Simulation summary

| Crystal | Space group | Case | Theory | Remark | Result |
|---|---|---|---|---|---|
| FeI2 | - | sheet, +0.5% biaxial strain in its plane | MACE-MPA-0 (machine-learned potential) | not the ground state | strain energy 0.287 meV/atom; mean in-plane stress (σ_xx + σ_yy)/2 (negative in compression) 0.192 N/m |
| Au4O3S3 | C2 | +3% biaxial strain in the (001) plane, other dimensions held | LDA | - | mean nearest-neighbour distance 2.113 Å; shortest Au–neighbor distance in the first coordination shell 2.003 Å; distance from Au to its farthest first-shell neighbor 2.370 Å |
| ordered CdTe0.5Se0.5 | P-4m2 | - | r²SCAN | - | cell volume per atom 32 A^3/atom |
| Cd2BaP2 | P-3m1 | at 6 GPa | PBE+D3(BJ) | - | hole effective mass (harmonic mean over directions) 0.190 m₀ |
| Tl3ZnCl5 | I4/mcm | - | PBEsol | - | cell volume per atom 27 A^3/atom |
| ordered Sn0.5Ge0.5O2 | Cmmm | +1.5% shear strain between [010] and [001] | GW (G₀W₀@PBE) | - | computed minimum direct band gap 2.092 eV |
| Ag2AlInTe4 | I-4 | +1.6% biaxial strain in the (001) plane, other dimensions held | r²SCAN | - | mean nearest-neighbour distance 2.725 Å; shortest Al–neighbor distance in the first coordination shell 2.658 Å; distance from Al to its farthest first-shell neighbor 2.658 Å |
| Y2GaBN4 | Pm | - | LDA | - | cell volume per atom 11 A^3/atom |